Computed values

Bi2SnZn (space group I-42d)
functional: HSE06
calculated Eg: 0.0 eV

PbCaSr (space group Pnma)
functional: r2SCAN
calculated Eg: 0.6 eV

V3Ba2O9 (space group P21)
functional: HSE06
calculated Eg: 3.3 eV

Ba2CdAs2 (space group Cmc21)
functional: HSE06
calculated Eg: 1.1 eV

Al2Mg15Ba2 (space group R-3m)
functional: r2SCAN
calculated Eg: 0.0 eV

AlSiCN (space group R3m)
functional: HSE06
calculated Eg: 2.7 eV

ErNiAl2 (space group Cmcm)
functional: r2SCAN
remark: 4f levels left out
calculated Eg: 0.0 eV

ZrCu4S4 (space group I-42m)
functional: HSE06
calculated Eg: 2.9 eV